First-principles data

At the LDA level, C1 N1 Ta1 V1 [No. 156] shows an electronic density of states near the Fermi level (within about 0.2 eV) of 0.634 states/eV per atom and a mean carrier speed at the Fermi energy of 2.975 10⁵ m/s.
According to PBEsol, Ge1 Pd2 Si1 [No. 26] (uniaxial strain ∥ [001]: +2%) has an electronic density of states near the Fermi level (within about 0.2 eV) of 0.253 states/eV per atom, a strain energy of 2.127 meV/atom and an axial stress under uniaxial loading (tensile positive) of 1.742 GPa.
According to PBE, CsCl-type YCu (P = 4 GPa) has an electronic density of states near the Fermi level (within about 0.2 eV) of 0.582 states/eV per atom, a mean carrier speed at the Fermi energy of 5.855 10⁵ m/s, an unscreened plasma energy averaged over polarisation directions of 5.243 eV and a ρ0λ averaged over transport directions of 11.09 10⁻¹⁶ Ω m².
According to PW91, C1 N2 Nb2 Ta1 [No. 187] ((0001) plane strained biaxially by +4.5%) has an electronic density of states near the Fermi level (within about 0.2 eV) of 0.443 states/eV per atom.
At the LAK level, Cr1 Hf1 N3 Ti1 [No. 156] shows an electronic density of states near the Fermi level (within about 0.2 eV) of 0.323 states/eV per atom, a DOS spin polarization near EF of -8.58 % and a largest local spin magnetic moment μ_spin of 2.503 μ_B.
At the LDA level, Al1 Ti1 [No. 129] shows an electronic density of states near the Fermi level (within about 0.2 eV) of 0.951 states/eV per atom.
At the r2SCAN level, rock-salt TiN shows an electronic density of states near the Fermi level (within about 0.2 eV) of 0.412 states/eV per atom and a mean carrier speed at the Fermi energy of 7.245 10⁵ m/s.
At the PBE+D3(BJ) level, Cd3In [Immm] shows an electronic density of states near the Fermi level (within about 0.2 eV) of 0.333 states/eV per atom and a mean carrier speed at the Fermi energy of 12.04 10⁵ m/s.
At the PBEsol level, S4 Sn1 W1 [No. 65] (P = 3 GPa) shows an electronic density of states near the Fermi level (within about 0.2 eV) of 0.444 states/eV per atom.
According to PBEsol, Ag2 Cu1 In3 Sn2 [No. 6] has an electronic density of states near the Fermi level (within about 0.2 eV) of 0.406 states/eV per atom.
According to r²SCAN+rVV10, S3 Se1 Ti1 W1 [No. 156] has an electronic density of states near the Fermi level (within about 0.2 eV) of 0.262 states/eV per atom.
According to PBE+rVV10L, SnPtSe4 [P3m1] has an electronic density of states near the Fermi level (within about 0.2 eV) of 0.142 states/eV per atom.